With r2SCAN, we obtain for GeSi11 [Pmm2] a lowest optical phonon at the zone centre (negative if imaginary) of 98.13 cm⁻¹.
With MACE-MPA-0 (machine-learned potential), we obtain for perovskite KNiF₃ (+0.75% biaxial strain in the (001) plane) (remark: not the ground state) a lowest optical phonon at the zone centre (negative if imaginary) of 127.1 cm⁻¹.
With r2SCAN, we obtain for AgZn [P4/mmm] a lowest optical phonon at the zone centre (negative if imaginary) of 152.2 cm⁻¹.
Calculations on rock-salt ZrN (-3% biaxial strain in the (001) plane) with r2SCAN yield a lowest optical phonon at the zone centre (negative if imaginary) of 452.2 cm⁻¹.
With PBEsol, we obtain for HfCo₂ [Fd3̄m] (on the lattice of TiCo2) a lowest optical phonon at the zone centre (negative if imaginary) of 120.5 cm⁻¹.
With PET-MAD-S 1.6 (machine-learned potential), we obtain for Li4AsH [I41/a] a lowest optical phonon at the zone centre (negative if imaginary) of 98.12 cm⁻¹.
Calculations on In₆P₄SbAs [Cm] with GFN1-xTB (tight binding) yield a lowest optical phonon at the zone centre (negative if imaginary) of 24.37 cm⁻¹.
Calculations on ordered PbS₀.₅Se₀.₅ [R3̄m] (+0.5% biaxial strain in the (0001) plane) with r2SCAN yield a lowest optical phonon at the zone centre (negative if imaginary) of 27.05 cm⁻¹.